## hexagonal Bi2Si3S9 (P63/m)
r2SCAN+D3(BJ) results
calculated lowest direct bandgap: 2.246 eV

## tetragonal Ag2FeCuBi2O8 (P-4)
GGA-PBEsol results
remark: doubtful: the cell is unstable against strain in DFT
elastic stiffness coefficient c11: 121.5 GPa
elastic stiffness coefficient c12: 61.07 GPa
elastic stiffness coefficient c13: 29.84 GPa
elastic stiffness coefficient c33: 32.15 GPa
elastic stiffness coefficient c44: -98.42 GPa

## orthorhombic LiMnSbO (Pmma), same cell size and shape as LiMnAsO
r²SCAN results
calculated band gap: 0.00 eV

## CoIr3Ga4 (Im-3m)
BEEF-vdW results
DOS near EF (about ±0.2 eV): 0.375 states/eV per atom
degree of spin polarisation around EF: 41.77 %
highest spin magnetic moment among all atomic sites: 0.841 μB